Computed values

Ni7GeSi6 (P4/mmm) by vdW-DF2 (remark: doubtful: it includes the strain energy of another functional's geometry) -> energy of formation 0.15 eV per atom
Ti6Ga2C (Fm-3m) by BEEF-vdW (remark: doubtful: it includes the strain energy of another functional's geometry) -> energy of formation -0.44 eV per atom
LaPt2Ni (P4/mmm, tetragonal) by PET-OMat-S (machine-learned potential) -> energy of formation -0.62 eV per atom
NaLuTe2 (P3m1, trigonal), P3m1 ordered phase, 38% dissimilar pairs by DFT-r2SCAN -> energy of formation -1.31 eV per atom
ReZr2S2Se4 (P3m1, trigonal) by rev-vdW-DF2 -> energy of formation -0.85 eV per atom
SmLiO2 (R-3m, rhombohedral) by DFT-PBEsol -> energy of formation -2.62 eV per atom
PdAuCu3 (C2/c, monoclinic) by r2SCAN+rVV10 -> energy of formation -0.10 eV per atom
V2Co3NiSi6 (R3m, rhombohedral) by MACE-MPA-0 (machine-learned potential) -> energy of formation -0.34 eV per atom
InB3N3P (Imm2, orthorhombic) by rev-vdW-DF2 -> energy of formation -0.28 eV per atom
Ba3Ag2Bi4 (C2/m) by WC (remark: doubtful: it includes the strain energy of another functional's geometry) -> energy of formation -0.62 eV per atom
NiCu4 (P42/m, tetragonal) by DFT-r2SCAN (remark: doubtful: it includes the strain energy of another functional's geometry) -> energy of formation 0.01 eV per atom
IrFeZn6 (Pmm2, orthorhombic) by MACE-MPA-0 (machine-learned potential) (remark: not the ground state) -> energy of formation -0.07 eV per atom
Fe10InSn (C2/m, monoclinic) by SevenNet-l3i5 (machine-learned potential) -> energy of formation 0.05 eV per atom
Sr2ZnO2Cl2 (C2/m, monoclinic) by DFT (LDA) (remark: doubtful: it includes the strain energy of another functional's geometry) -> energy of formation -2.53 eV per atom
Ba2In2O5 (C2/m, monoclinic) by vdW-DF2 (remark: doubtful: it includes the strain energy of another functional's geometry) -> energy of formation -2.25 eV per atom
AuAlS2 (R3m, rhombohedral) by DFT-PBEsol -> energy of formation -0.57 eV per atom